Within GGA-PBEsol, Al$_{4}$CuPt (100) in I422, no. 97 (9.1 Å thick) is found to have an average nearest-neighbor distance of 2.498 Å, a vertical distance between the film's topmost and bottommost nuclei of 7.590 Å and a minimum atomic pair distance r$_{min}$ of 2.467 Å.

Within GGA-PBEsol, orthorhombic PtSi (001) (11.8 Å thick) is found to have an average nearest-neighbor distance of 2.405 Å, a vertical distance between the film's topmost and bottommost nuclei of 10.85 Å and a minimum atomic pair distance r$_{min}$ of 2.366 Å.

Within GGA-PBE, the (001) surface of CuZnS4 in P21/c (8.9 Å film) is found to have an average nearest-neighbor distance of 2.188 Å, a vertical distance between the film's topmost and bottommost nuclei of 7.337 Å and a minimum atomic pair distance r$_{min}$ of 2.060 Å.

Within GGA-PBE, LiNbO3-type O$_{3}$SnZn (11$\bar{2}$0) (8.0 Å thick) is found to have an average nearest-neighbor distance of 1.994 Å, a vertical distance between the film's topmost and bottommost nuclei of 7.540 Å and a minimum atomic pair distance r$_{min}$ of 1.884 Å.